With rev-vdW-DF2, we obtain for adsorbed MoCl on Mo(110) with preadsorbed B at 23.2 atoms/nm² (A = 1.12 nm²) a shortest adsorbate-to-substrate Mo–B bond distance of 2.20 Å, a shortest bond from adsorbate Mo to surface Mo of 3.02 Å and a Mo–Cl bond distance in the adsorbate of 2.25 Å.